First-principles data

Ta2WS5Se (Cm), sheet, 1 layer
functional: r²SCAN+rVV10
cleavage energy: 0.4 J/m²

monoclinic PtPd3Se8 (C2/m), ultrathin sheet, 2 layers
functional: rVV10
cleavage energy: 0.7 J/m²

monoclinic InBiS (C2/m), ultrathin sheet, 2 layers
functional: r²SCAN+D3(BJ)
cleavage energy: 0.4 J/m²

PH4Br (P4/nmm), sheet, 2 layers
functional: MACE-MPA-0+D3(BJ) (machine-learned potential)
cleavage energy: 1.0 J/m²

triclinic Re2SSe3 (P-1), ultrathin sheet, 1 layer
functional: r²SCAN+D3(BJ)
cleavage energy: 0.4 J/m²

rhombohedral YInSe3 (R3m), ultrathin sheet, 1 layer
functional: rVV10
cleavage energy: 0.5 J/m²

rhombohedral BiGaSnTe (R3m), ultrathin sheet, 2 layers
functional: r²SCAN+D3(BJ)
cleavage energy: 0.3 J/m²

hexagonal molybdenum(IV) telluride (P-6m2), ultrathin sheet, 1 layer
functional: rVV10
cleavage energy: 0.3 J/m²